Simulation summary

Calculations on O interstitial in amorphous In-Ga-Zn-O (In:Ga:Zn = 1:2:1) (at a site where it rests at charge 0 as a peroxide ion, with O bonded to Zn at 2.08 Å, Ga at 2.17 Å, In at 2.22 Å, and O bonded to Ga at 2.12 Å, In at 2.18 Å, Fermi level at the conduction band minimum, against ½O2) with HSE06 hybrid DFT (remark: a learned potential made the glass; not checked against measurements, and a related check on crystals missed; a single hole may be bound too weakly; one site in one model; a lower form of another sort isn't counted) yield an E^f (q = -1) of 0.49 eV.
Calculations on aluminum at the Σ3 (111) coherent twin boundary with a [1-10] tilt axis in fcc copper (substitutional at Cu site, 3.01 solute atoms/nm²) with LAK + Landauer transport (remark: the same calculation in r2SCAN missed its lab check on pure metals' clean boundaries; the solute hardly binds there; the solute's site lies off the boundary plane; may not be converged) yield a RA_doped − RA_clean of 0.0431 fΩ m², a RA of 0.0687 fΩ m², a mean electron reflection probability of 7.12 % and a ballistic Landauer conductance per unit area of 1.036 ×10¹⁵ S/m².